Formula, Symmetry, Case, Theory, Remark, Result
NbTa₂ZrN₄, "P6̄m2, #187", "neutral Nb vacancy, calculated in a cell of 32 atoms", MS-B86bl, -, density of states within about 0.4 eV of the Fermi energy 0.330 states/eV per atom
SnAlGa₆, "P4/mmm, #123", "neutral Ga-on-Sn antisite defect, 32-atom simulation cell, with respect to the elemental phases", PBEsol+D3(BJ), doubtful: it includes the strain energy of another functional's geometry, energy of formation 0.16 eV
(100) NiCoCaSi₂ surface, "I4̄m2, #119", d_slab = 5.8 Å, rMS-RPBEl, doubtful: it includes the strain energy of another functional's geometry, surface formation energy 1.53 J/m^2
Al₂GaP₃, "P6₃mc, #186", "neutral P vacancy (next to 4 Al), calculated in a cell of 36 atoms", WC, -, calculated width of the largest electronic gap close to EF 0.949 eV; calculated highest occupied to lowest unoccupied eigenvalue gap 0.000 eV
RhIr₃Sr₂, "R3̄m, #166", "Na on the Sr site, site fraction 1/8", PET-OMat-S (machine-learned potential), -, substitutional energy 1.29 eV
alpha-GeS, -, "Si on the S site, Si doping level: 25%", r²SCAN+rVV10, -, mean dopant–neighbour distance over the 3 closest atoms 2.596 Å; relative change in volume per atom -10.10 %
InSbS₄, "P2/m, #10", "2D slab, 2 ML", r²SCAN-L, -, calculated bandgap energy 0.55 eV
Mn3Ge, Pm-3m, "(311) surface, 6.5 Å film", hybrid DFT (HSE06), doubtful: it includes the strain energy of another functional's geometry, surface formation energy 1.24 J/m^2
Rh₃Ti₄, "R3̄, #148", "neutral Rh vacancy, calculated in a cell of 28 atoms", DFT (r2SCAN), -, average outward displacement of the defect's nearest neighbors -0.084 Å; maximum atomic displacement in the host lattice 0.098 Å
Al₄Ga₃InAs₈, "Pm, #6", "neutral As-on-Ga antisite defect (site 2 of 3), 32-atom simulation cell, with respect to the elemental phases", hybrid DFT (HSE06), doubtful: it includes the strain energy of another functional's geometry, energy of formation 2.34 eV
Al₅GaN₄P₂, "Cm, #8", "Ge on the P site (site 2 of 2), site fraction 1/8", DFT (PBEsol), doubtful, net spin magnetic moment per cell 0.406 μ_B; maximum atom-resolved spin moment 0.076 μ_B
(111) L12 Pt₃Zr surface, "Pm3̄m, #221", d_slab = 4.6 Å, hybrid DFT (HSE06), doubtful: it includes the strain energy of another functional's geometry, surface formation energy 1.91 J/m^2
Pt₂VSe₄Te₂, "C2/m, #12", "I on the Te site, site fraction 1/6", DFT (r2SCAN), -, density of states within about 0.4 eV of the Fermi energy 0.369 states/eV per atom; spin polarization ratio near the Fermi energy 40.39 %; net spin magnetic moment per cell 5.461 μ_B; maximum atom-resolved spin moment 1.886 μ_B
(110) Cu₂Y₃ surface, "Cmmm, #65", d_slab = 12.7 Å, DFT (r2SCAN), -, average nearest-neighbour interatomic distance 2.715 Å; separation of the film's two opposite outermost atomic planes 11.25 Å; shortest interatomic distance d_min 2.528 Å
AlAg₂KF₆, "R3̄, #148", "Ca on the K site, site fraction 1/4", DFT (r2SCAN), doubtful, net spin magnetic moment per cell 0.390 μ_B; maximum atom-resolved spin moment 0.016 μ_B
(010) Cr₂MnAg₂S₆ surface, "C2/m, #12", d_slab = 15.4 Å, DFT (PBEsol), -, surface formation energy 0.67 J/m^2